crystal	space group	system	theory	remark	electron effective mass [m_0]
ordered Li2Zr0.5Ti0.5O3	C2, #5	-	vdW-DF-cx	-	1.00
ordered Mg0.5Cd0.5Te0.25S0.75	Cm, #8	-	GLLB-SC	-	0.24
Na2ReI6	P-31m, #162	-	rVV10	not the ground state; doubtful	0.96
BeHg3TeS3	Amm2, #38	-	mBEEF	-	0.08
Li3YAs2	P-3m1, #164	-	r2SCAN+SOC	-	0.33
WSSe	Pmma, #51	two-dimensional structure, 1 layer	rVV10	-	0.39
In2TeS4	I4/m, #87	-	SCAN	-	0.31
K2SrZn2SeS3	Cm, #8	-	DFT-PBEsol	-	0.26
ordered Na0.5Li0.5H3Si2O6	Cc, #9	-	r2SCAN+D3(BJ)	-	0.51
ScAlTa2O8	P1, #1	-	DFT-r2SCAN	doubtful	2.68
Bi3AsSe3	P21/m, #11	-	DFT-r2SCAN	-	0.25
Tl3InSc4O8	Pm, #6	-	DFT-PBEsol	-	0.52
K3ScH5F	P1	-	DFT-HSE06	-	0.97
ZrHf2Se6	P-31m, #162	-	DFT-r2SCAN	-	0.50
Sr2Ag2ZrS5	C2/m	-	optB88-vdW	-	0.47
RbScGaF7	Amm2, #38	-	DFT-PBEsol	-	0.64
Na2LiBa3SbBi2	Amm2	-	WC	-	0.15
Ba5CaAs6	Amm2, #38	-	DFT-PBEsol	doubtful: the gap is so narrow that the bands may be inverted	0.26
Cu2CdGeS3Te	Cm, #8	-	r2SCAN+SOC	-	0.12
BiGaO3	P21/c	-	HISS+SOC	-	1.22
In4AlGaTe2Se4	Cm, #8	-	r2SCAN+D3(BJ)	-	0.15
Cd3Zn2Se3TeS	Cm	-	DFT-r2SCAN	-	0.11
ZnVO3	Cmcm, #63	-	DFT-PBEsol	-	1.49
BeCdHgS3	P3m1, #156	-	DFT-PBEsol	-	0.13
CaZnTeO5	C2/c, #15	-	DFT-PBEsol	-	0.36
Cs6RbKAu4P4	Cm	-	LAK	-	0.45
scheelite-type lutetium vanadate	I41/a, #88	-	DFT-HSE06	-	2.04
CsTl3K4S4	Pm, #6	-	DFT-HSE06	-	0.63
SnSi6Ge5	P1, #1	-	DFT-r2SCAN	doubtful	0.14
NaLi2Ca6N3Se3	C2/m	-	AK13	-	0.61
ordered MgGe0.5Si0.5N2	Pmn21, #31	-	PBEsol+D3(BJ)	-	0.29
GaAlInN3	Cc, #9	-	HLE16	-	0.23